{"formula": "Ba2MgSbAs", "sg": "Cmc21", "xc": "r²SCAN+rVV10 shifted to the HSE06 gap", "refractive index at long wavelengths": 2.90, "electronic permittivity": 8.41, "refractive index at 589 nm": 3.71, "birefringence at long wavelengths": 0.040, "birefringence at 589 nm": 0.234, "onset of direct absorption at 1 per μm [eV]": 1.72}
{"formula": "La₆GeP₂S₃", "sg": "C2/m", "xc": "r²SCAN+rVV10", "mean Bader charge (La) [e]": 1.64, "mean Bader charge (Ge) [e]": -1.84, "mean Bader charge (P) [e]": -1.81, "mean Bader charge (S) [e]": -1.47}
{"formula": "perovskite sodium nickel fluoride", "xc": "r²SCAN+U", "electron effective mass [m_e]": 5.70}
{"formula": "Cs₂Po", "sg": "Fm3̄m", "xc": "r²SCAN+SOC", "valence spin splitting [meV]": 0.00, "valence spin splitting coefficient α [eV Å]": 0.00, "conduction spin splitting [meV]": 0.00, "conduction spin splitting coefficient α [eV Å]": 0.00}